Calculated properties

crystal  system  functional  remark  result
amorphous In-Ga-Zn oxide (In:Ga:Zn = 1:2:1)  interstitial H (charge +1)  r2SCAN  not checked against measurements; a learned potential made the glass; with the core hole its sign may differ; some sites include a lasting rearrangement of the glass  1σ dispersion of the initial-state O 1s binding energy shift among 32 sites, averaged per site over O within 4 Å of the defect excluding hydroxyls, relative to the same atoms without the defect 0.07 eV
amorphous ternary oxide containing indium and zinc in a mole ratio of 2 to 1  O vacancy holding two H (charge +2)  r2SCAN  not checked against measurements; a learned potential made the glass; with the core hole its sign may differ; some sites include a lasting rearrangement of the glass  1σ dispersion of the initial-state O 1s binding energy shift among 8 sites, averaged per site over O within 4 Å of the defect excluding hydroxyls, relative to the same atoms without the defect 0.05 eV
amorphous oxide with a metal composition of In:Ga:Zn = 2:3:1  interstitial H (charge -1; with two electrons trapped on metals)  r2SCAN  not checked against measurements; a learned potential made the glass; with the core hole its sign may differ; some sites may ionize in a larger cell; some sites aren't minima in HSE06; some sites include a lasting rearrangement of the glass; most sites are probably less stable than at charge +1  1σ dispersion of the initial-state O 1s binding energy shift among 34 sites, averaged per site over O within 4 Å of the defect excluding hydroxyls, relative to the same atoms without the defect 0.10 eV